When one impact of a neutral 35 eV Ar atom on uncovered amorphous InGaZnO₄ surface (target at 0 K, bombarded at normal incidence, line of incidence 0.86 Å from O (2.0 Å below the surface) and 1.02 Å from Zn (2.0 Å below), depth zero at the highest host atom, negative on the vacuum side) is calculated with r2SCAN molecular dynamics (remark: one trajectory, not a mean; a learned potential made the glass), the E_kin of the slab at 34.2 fs is 18.42 eV, the E_kin of the slab at 54.8 fs is 21.13 eV, the E_kin of the slab at 112 fs is 12.75 eV, the E_kin of the slab at 144.1 fs is 13.20 eV, the E_kin of the slab at 174.1 fs is 13.27 eV and the E_kin of the slab at 232.9 fs is 13.53 eV.
When an atom of hydrogen bound to the silicon-terminated (111) face of CoSi₂ already covered with 9.9 chlorine atoms per square nanometer (surface cell area 1.12 nm²) is calculated with rev-vdW-DF2 (remark: the surface itself rearranges; the layer has a lower arrangement that the search missed; may include a further rebuilding of the surface), the net Bader charge of the adsorbate is -0.35 e, the ΔWF on adsorption is 0.01 eV and the highest harmonic wavenumber of the adsorbate is 1854 cm^-1.